(11-20) face of alpha-AlF3, reaction Al(NH3)* + NH3(g) → Al(NH3)2* at a top Al atom (originally bonded to 5 F), 1.39 nm² cell
functional: RPBE//r2SCAN+rVV10
remark: not checked against measurements; a state may be metastable
energy change on ligand uptake: -0.75 eV

amorphous multicomponent oxide with In, Ga and Zn cations in a mole ratio of 1:3:6, O atom (neighbours Zn at 1.92 Å (which has 4 O), Zn at 2.03 Å (5 O), Zn at 2.08 Å (4 O), In at 2.24 Å (6 O)), defect-free, quenched sample 5, 1 eV broadening, energy scale calibrated to ZnO's measured peak
functional: r2SCAN with half a core hole
remark: not checked against measurements; a learned potential made the glass
O K-edge absorption intensity at the top of peak 1 of 2 (as a cross section): 0.96 Mb
maximum cross-section σ_max of O K-edge absorption peak 2 of 2: 1.25 Mb